vdW-DF3-opt1 predicts that Ti3Sn (Pm-3m) (+1% uniaxial strain along [111]) has a cell volume per atom of 18 A^3/atom.
r²SCAN+D3(BJ)-ATM predicts that LiIrSe2 (P-3m1) (on the lattice of LiIrS2) (remark: without LO-TO splitting) has a highest-frequency Γ mode without LO–TO splitting of 396 cm-1.
MACE-MPA-0+D3(BJ) (machine-learned potential) predicts that CaH2CdO2Cl2 (P3m1) has a cell volume per atom of 16 A^3/atom.
r2SCAN meta-GGA gives InCd2Pt9 (P-3m1) an enthalpy of formation of -0.3 eV/atom.
HSE06 hybrid DFT predicts that Sc2Te (I4/mmm) (+1.5% equibiaxial strain in (001)) has a lowest Γ-point phonon frequency excluding acoustic modes (imaginary reported as negative) of 88.19 cm-1.
HSE06 hybrid DFT predicts that K3HF2 (P-3m1) has a calculated Eg (direct) of 5.757 eV.
HSE06 hybrid DFT predicts that Mg5O2Te3 (I-4m2) has an electron band mass of 0.22 m0.
GGA-PBEsol predicts that CaMnSi2O6 (R-3) (-2% uniaxial strain along [11-20]) has a maximum local spin moment of 4.291 μ_B, an E_strained − E_unstrained of 1.501 meV/atom and a uniaxial stress (+ tensile, − compressive) of -1.908 GPa.
r2SCAN meta-GGA gives L12 InPt3 (-0.8% equibiaxial strain in (111)) a lowest Γ-point phonon frequency excluding acoustic modes (imaginary reported as negative) of 99.03 cm-1.
r2SCAN meta-GGA predicts that Al4InP5 (I-4m2) has a lattice constant a of 3.930 Å, a cell length c of 27.84 Å, a calculated density of 2.917 g/cm³ and a mean nearest-neighbor separation of 2.393 Å.
OFR2 gives HfTiB2 (Amm2) an enthalpy of formation of -0.8 eV/atom.
GGA-PBEsol gives NbTaCs2O6 (Amm2) a hole effective mass (harmonic mean over directions) of 1.847 m0.